DFT results

In the lab, CoFe (Pm-3m) shows a density of 8.23 g/cm³ (wairauite, calculated from X-ray cell) and a = 2.85 Å (simple cubic). We ran DFT-PBE on B2 CoFe (Pm-3m) and found that its calculated density is 8.308 g/cc, its average nearest-neighbour interatomic distance is 2.461 Å, its a-axis length is 2.841 Å and its shortest interatomic distance involving Co is 2.461 Å.